Within LAK on r²SCAN geometries, an O atom (neighbours Ga at 1.84 Å (which has 4 O), Zn at 1.96 Å (4 O), In at 2.15 Å (4 O); 2.68 Å from the defect) at an O vacancy (charge +1; the missing O was bonded to 2 In and 1 Ga; nearest metals In at 1.1 Å, In at 2.4 Å, Ga at 2.9 Å, Ga at 3.3 Å and Zn at 3.7 Å) in amorphous InGaZnO4 (cooled at 270 K/ps) (remark: a learned potential made the glass; the structure isn't a minimum in HSE06; this form is never the stable one in HSE06) is found to have a spin-up minus spin-down s-electron count in the atomic PAW sphere of 0.009 electrons and an α minus β p-electron population in the atom's PAW sphere of 0.069 electrons.